First-principles data

1. Sn$_{2}$Cd$_{2}$As$_{2}$PSb (C2, no. 5): MS2 (remark: doubtful: it includes the strain energy of another functional's geometry) energy of mixing from Cd2Sn2As3Sb and Cd2Sn2P3Sb in the C2 structure -2.212 meV/atom